## amorphous InGaZnO4, Zn atom (bonded to 4 O; 2.01 Å from the defect) at an O vacancy holding one H (charge -1; as H on metal; the missing O was bonded to 1 Ga and 3 Zn; nearest metals Zn at 1.8 Å, Zn at 1.9 Å, Zn at 2.0 Å, Ga at 3.0 Å and In at 3.3 Å)
HSE06 on r2SCAN geometries results
remark: such values missed their lab check; a learned potential made the glass; it may ionize in a larger cell; metals trap two of the electrons, and in HSE06 such forms are almost never as stable as charge +1
⁶⁷Zn quadrupole coupling constant (C_Q): 25.0 MHz

## a-InGaZnO (In:Ga:Zn = 1:1:4), Zn atom (bonded to 4 O and 1 H; to 5 O without the defect; 1.86 Å from the defect) at an O vacancy holding one H (charge +1; as H on metal; the missing O was bonded to 1 In and 3 Zn; nearest metals Zn at 1.9 Å, Zn at 1.9 Å, Zn at 1.9 Å, In at 2.4 Å and Zn at 3.4 Å)
LAK on r2SCAN geometries results
remark: such values missed their lab check; a learned potential made the glass
⁶⁷Zn quadrupole coupling constant (C_Q): 10.7 MHz

## a-In-Zn-O (cation ratio In:Zn = 1:5), Zn atom (bonded to 4 O at 1.92 to 2.23 Å), defect-free, quenched sample 2
r2SCAN with semicore states results
remark: such values missed their lab check; a learned potential made the glass
⁶⁷Zn quadrupole coupling constant (C_Q): 24.1 MHz

## amorphous In-Ga-Zn oxide (In:Ga:Zn = 1:1:2), Zn atom (bonded to 4 O; 2.31 Å from the defect) at an O vacancy holding two H (charge +2; as one H on metal and a hydroxyl; the missing O was bonded to 3 In and 1 Zn; nearest metals Zn at 1.9 Å, In at 2.0 Å, In at 2.3 Å, In at 2.9 Å and Zn at 3.7 Å)
HSE06 on r2SCAN geometries results
remark: such values missed their lab check; a learned potential made the glass
⁶⁷Zn quadrupole coupling constant (C_Q): -17.0 MHz